Simulation summary

According to r²SCAN on r²SCAN+rVV10 geometries, a surface Ni atom (bonded to 3 Si, and to N of the adsorbate; level with the adsorbate-free surface's top heavy atom) beside intact adsorbed NO on bare (010) surface of NiSi (space group Pnma, b < a and b < c) (adsorption density 0.89 nm⁻²) (remark: the thin slab distorts; the surface is metastable, as it has a lower form; at best metastable, as a reacted form is lower) has a Bader charge of Ni (ground state) of -0.19 e and a Bader charge of Ni (with the core hole, counting its charge) of 0.12 e. At the r²SCAN on r²SCAN+rVV10 geometries level, a surface Ni atom (bonded to 6 Al and 4 Ni, and to Cl of the adsorbate; 0.2 Å below the adsorbate-free surface's top heavy atom; one of 3 alike) beside reacted WCl6 (split into Cl4W (on Al and Ni) and 2 × Cl (on Al and Ni)) on clean (110)-oriented NiAl surface (adsorption density 1.08 nm⁻²) (remark: other products may be lower) shows a Bader charge of Ni (ground state) of -1.41 e, a Bader charge of Ni (with the core hole, counting its charge) of -0.66 e and a range of the initial-state Ni 2p3/2 shifts over the like atoms (highest less lowest) of 0.34 eV.